Calculated properties

With HSE06, we obtain for Al on the Ga site neighboring Zn on the Ga site in monoclinic Ga₂O₃ (charge +1, spin 1, on the Ga site with 4 O at a mean 1.84 Å and the Ga site with 6 O at a mean 2.00 Å, about C1 symmetry, nucleus: O with 2 Ga at 1.91 to 2.02 Å and 1 Zn at 2.00 Å, 3.13 Å from the atom with the most spin) an isotropic ¹⁷O hyperfine coupling a of -35.9 MHz, an axial ¹⁷O hyperfine coupling b (A∥ = a + 2b) of -54.5 MHz, a quadrupole coupling eQVzz/h of ¹⁷O of -9.26 MHz, a field-gradient asymmetry η of 0.34, a net spin on the atom (in its Voronoi cell) of 0.695 electrons and a net s spin on the atom (in its PAW sphere) of 0.014 electrons.